Calculated properties

Within GGA-PBEsol, a neutral B vacancy in SrIr2B2 (space group Fddd) (30-atom cell, from the pure elements) is found to have a formation energy of 2.57 eV. Neutral Ta(Hf) (site 2 of 2) in C6 Hf3 Nb1 Ta2 (space group P-3m1) (36-atom cell, μ_i = μ_i(pure element)) was studied in SevenNet-l3i5 (machine-learned potential), where its formation energy equals 0.82 eV. Neutral Cu(Ni) in Cu1 Ni1 Si2 Y1 (space group I-4m2) (25-atom cell, μ_i = μ_i(pure element)) was studied in r2SCAN+rVV10, where its formation energy equals 0.51 eV. Within revTPSS, a neutral O interstitial in CrMn2C (space group Cmcm) (24-atom cell, from the pure elements) (remark: doubtful: it includes the strain energy of another functional's geometry) is found to have a formation energy of 0.32 eV. Neutral V(Ga) in Ga2 N7 Sc5 (space group C2/m) (42-atom cell, μ_i = μ_i(pure element)) was studied in HSE06 (remark: doubtful: it includes the strain energy of another functional's geometry), where its formation energy equals 6.75 eV. Neutral Ag(In) in Ag1 Bi1 In1 (space group F-43m) (24-atom cell, μ_i = μ_i(pure element)) was studied in r2SCAN+D3(BJ)-ATM+SOC (remark: doubtful), where its formation energy equals 0.24 eV. Within HSE06, neutral Vac(Se) (next to 2 Hf and 1 Ti) in a sheet of Hf1 Se6 Ti1 V1 (27-atom cell, μ_i = μ_i(pure element)) (remark: doubtful: it includes the strain energy of another functional's geometry) is found to have a formation energy of 1.10 eV. Neutral V(Ir) in Cu7 Ir1 (space group P4/mmm) (supercell of 32 atoms, under copper-rich conditions) was studied in PET-OMat-S (machine-learned potential), where its formation energy equals 1.10 eV. A neutral S vacancy (site 1 of 3) in Sn4S3Se4Te (space group Pm) (24-atom cell, from the pure elements) was studied in rVV10, where its formation energy equals 1.20 eV. Neutral P(As) (site 1 of 3) in As7 Ga8 P1 (space group Fmm2) (32-atom cell, μ_i = μ_i(pure element)) was studied in optPBE-vdW (remark: doubtful: it includes the strain energy of another functional's geometry), where its formation energy equals -0.26 eV. Within HSE06, a neutral Zr vacancy in Al4Hf2ZrC6 (space group R-3m) (52-atom cell, from the pure elements) (remark: doubtful: it includes the strain energy of another functional's geometry) is found to have a formation energy of 10.94 eV. Within HSE06, a neutral As vacancy in CsAsH (space group C2/m) (54-atom cell, from the pure elements) (remark: doubtful: it includes the strain energy of another functional's geometry) is found to have a formation energy of 2.29 eV.